Computed values

* biaxially strained H-covered Si(001)-(2×1), ε = +3.0%, reaction Si3H8(g) + H* → SiH3* + Si2H6(g) (exchange with a surface group; the molecule's Si atom gives one of its own H atoms to the leaving group, and takes the surface's) at a surface Si atom, A = 2.51 nm² per surface cell: transition-state theory on ωB97M-V//r2SCAN+rVV10 with a CCSD(T) cluster correction (remark: not checked against measurements) log₁₀ of the first-order rate constant for reaction from the adsorbed state, in s⁻¹, at 800 °C 3.2, log₁₀ of the first-order rate constant for reaction from the adsorbed state, in s⁻¹, at 1000 °C 4.7